[PBEsol+SOC] lithium bromide, isolated sheet: electron affinity = 2.01 eV
[optB86b-vdW] ordered MoS0.5Se1.5, isolated sheet, biaxially strained in plane by -0.8% (remark: doubtful): electron affinity = 4.24 eV
[optB86b-vdW] WTe2, sheet, -1% biaxial strain in its plane: electron affinity = 3.60 eV
[DFT (PBEsol)] zirconium diselenide, isolated sheet, uniaxial ΔL/L0 = +1.5% along the in-plane direction orthogonal to a shortest lattice vector: electron affinity = 5.20 eV